Calculated properties

Q: What does PBEsol at r²SCAN's lattice give for antisite nitrogen on the aluminum sublattice (NAl) in wurtzite aluminum nitride (space group P63mc, #186) (Cs geometry, charge q = +3)?
A: The mean N–N distance (defect N to 3 neighbours) is 1.368 Å.